First-principles data

Q: What does rev-vdW-DF2 give for CH3CH(CH3)NC(CH3)O adsorbed on the Co (0001) facet?
A: The minimum adsorbate–surface O–Co distance is 2.06 angstrom, the minimum adsorbate–surface N–Co distance is 2.02 angstrom, the maximum C-C bond length within the adsorbate is 1.53 angstrom, the adsorbate C–O bond length is 1.32 angstrom and the r_max(C–N), adsorbate-internal bonds is 1.48 angstrom.